DFT results

With DFT (PBEsol), we obtain for a neutral Ni vacancy in VNi2Zn (P4/mmm) (32-atom cell, from the pure elements) a defect formation energy of 2.1 eV.
With DFT (PBEsol), we obtain for a neutral Br vacancy (site 2 of 2) in NaLiSn2Br6 (R3) (30-atom cell) a net spin moment of the cell of 1 μB and a largest spin moment on one atom of 0.245 μB.
Calculations on the (110) surface of cesium hexafluoroplatinate(IV) (Fm-3m) (6.3 Å thick) with r2SCAN meta-GGA yield an ionization energy of 6.9 eV.
With r2SCAN meta-GGA, we obtain for Ga substituting for In (site 1 of 2) in In3AlAs4 (Amm2) (1 in 12) a substitution energy of -0.1 eV.
Calculations on the point defect Au_Cu in CoNi2Cu (P4/mmm) (site fraction 1/8) with DFT (PBEsol) yield a density of states within about 0.4 eV of the Fermi level of 0.994 states/eV per atom, a spin polarisation near the Fermi level of -55.44 %, a net spin moment of the cell of 21.84 μB and a largest spin moment on one atom of 1.725 μB.
With HSE06 hybrid DFT, we obtain for the (0001) surface of Rh2Pt (P-3m1) (19.9 Å thick) (remark: doubtful: it includes the strain energy of another functional's geometry) a surface energy of 2.5 J/m2.
Calculations on the (10-10) surface of TlBr (P63/mmc) (11.6 Å film) with PET-OMAD-S (machine-learned potential) yield a surface energy of 0.1 J/m2.
Calculations on the (100) surface of vanadium trioxide (C2/m) (14.9 Å thick) with HSE06 hybrid DFT yield a density of states within about 0.2 eV of the Fermi level of 0.207 states/eV per atom.
With r2SCAN meta-GGA, we obtain for the point defect Va_Ac× in Na2AcYSe4 (P2/m) (32 atoms per supercell) a mean outward shift of the defect site's first shell of neighbours of -0.067 Å and a largest shift of a host atom of 0.206 Å.
Calculations on B2PAs (I-42d) with SCAN yield a calculated widest gap near the Fermi level of 1.446 eV and a calculated gap between filled and empty levels of 1.446 eV.
Calculations on the point defect Te_Se in YTlSSe (P63mc) (site fraction 1/8) with HSE06 hybrid DFT yield a calculated widest gap near the Fermi level of 1.930 eV and a calculated gap between filled and empty levels of 1.930 eV.
Calculations on the (100) surface of CoNi4Si10 (I4/m) (8.5 Å thick) with OFR2 yield a work function of 4.7 eV.
Calculations on RbCdInBr6 (P312) with LAK (remark: doubtful: it includes the strain energy of another functional's geometry) yield an energy of formation of -1.5 eV/atom.
Calculations on the (100) surface of Sc2MoSi2 (P4/mbm) (10.0 Å thick) with DFT (PBEsol) yield a work function of 3.8 eV.
Calculations on the (110) surface of Zr2TaFe (P4mm) (8.8 Å thick) with r2SCAN meta-GGA yield a surface energy of 1.8 J/m2.
Calculations on the (110) surface of Pt3Cu2 (P4/m) (12.9 Å film) with r2SCAN meta-GGA yield a surface energy of 2.0 J/m2.
Calculations on the (11-20) surface of BaMnWO6 (P312) (7.6 Å thick) with r2SCAN meta-GGA yield an electron affinity of 4.7 eV.
With HSE06 hybrid DFT, we obtain for the (001) surface of Ag2Cu3 (I4/mmm) (8.7 Å thick) (remark: doubtful: it includes the strain energy of another functional's geometry) a surface energy of 0.9 J/m2.
With rev-vdW-DF2, we obtain for Pb substituting for In in Mg7In2Ga2 (C2/m) (1 in 6) a density of states within about 0.4 eV of the Fermi level of 0.365 states/eV per atom.
With DFT (PBEsol), we obtain for a film with its surfaces parallel to the (001) planes of WPd4 (roughly 8 Å in thickness, outermost Pd sites occupied by Ag) a work function of 4.6 eV.
With DFT-LDA, we obtain for the (110) surface of RhAu2Zn3 (P4/mmm) (4.3 Å thick) (remark: doubtful) a density of states within about 0.2 eV of the Fermi level of 0.554 states/eV per atom.
With DFT (PBEsol), we obtain for TiBi2FeO6 (R3) a density of states within about 0.4 eV of the Fermi level of 0.377 states/eV per atom, a spin polarisation near the Fermi level of -92.37 % and a largest spin moment on one atom of 3.409 μB.
Calculations on the (100) surface of SrSeO3 (Pnma) (6.2 Å film) with HSE06 hybrid DFT yield a surface energy of 0.2 J/m2.
Calculations on the point defect Ir_Ni (site 2 of 7) in PdNi7Ge4 (Pm) (site fraction 1/14) with SOGGA yield a density of states within about 0.4 eV of the Fermi level of 0.457 states/eV per atom.